Calculated properties

Crystal & Space group & System & Theory & Result & lab value \\
\hline
BaFLaS$_2$ & P4/nmm & biaxial ε$_∥$ = -0.5%, (100) plane & HSE06 hybrid DFT & c 14.62 angstrom; density 4.601 g/cc; average nearest-neighbor distance ⟨d$_{NN}$⟩ 2.685 angstrom; minimum distance from La to its nearest neighbors 2.587 angstrom; distance from lanthanum to the furthest atom in its first coordination sphere 2.587 angstrom; (100) out-of-plane strain 0.347 % & - \\
hcp metallic rhodium & - & - & r2SCAN meta-GGA & elastic stiffness constant C$_{13}$ 195.5 GPa; elastic stiffness constant C$_{33}$ 475.3 GPa; elastic stiffness constant C$_{44}$ 75.96 GPa; polycrystalline Poisson's ratio ν (Hill average) 0.328; longitudinal sound velocity v$_l$ (polycrystalline) 5.869 km/s; transverse elastic wave velocity in the polycrystal 2.968 km/s & Rh (Fm-3m): transverse speed of sound = 3470 m/s; Rh (fcc, Fm-3m): Poisson's ratio = 0.26 (298 K, annealed), longitudinal speed of sound = 6190 m/s, or 6.19 km/s (293 K) \\
NiSnF6 & R-3 & - & PBEsol+U & maximum local spin moment 1.798 Bohr magnetons & - \\
PRbSn & R3m & in the KSnP lattice & DFT-LDA & computed energy gap 0.64 eV & - \\
F$_2$Rb & I4/mmm & ε_[100] = +3%, uniaxial & r2SCAN+D4 & average volume per atom 18.7 Å^3/atom & - \\
CaZnLaAg & P4mm & - & HSE06 hybrid DFT & min. optical phonon freq. at Γ (imag. as negative) 74.87 cm-1 & - \\
MoRh$_6$Si & P4/mmm & - & r2SCAN meta-GGA & density 11.27 g/cc; average nearest-neighbor distance ⟨d$_{NN}$⟩ 2.676 angstrom; unit-cell parameter a 5.358 angstrom; c 3.806 angstrom; average distance from the Si site to its 12 nearest neighbors 2.685 angstrom & - \\
InN$_3$ScY & Imm2 & - & DFT (PBEsol) & low-frequency dielectric constant 53.0 & - \\